Within DFT (r2SCAN), B19 Mg0.5Cd0.5 is found to have a mean Bader charge (Mg) of 1.47 e and a mean Bader charge (Cd) of -1.47 e. Within DFT (r2SCAN), La5Ni2Pd5 [No. 12] is found to have an interband ε2 (0.5 eV) of 70, an interband ε2 (0.75 eV) of 37, an interband ε2 (1 eV) of 28, an interband ε2 (1.25 eV) of 24, an interband ε2 (1.5 eV) of 24 and an interband ε2 (2 eV) of 17.